Computed values

1. Ga4NPAs2 (Pmm2, no. 25), S_P center, substitution level 1/4: MACE-MPA-0 (machine-learned potential) substitution energy -0.48 eV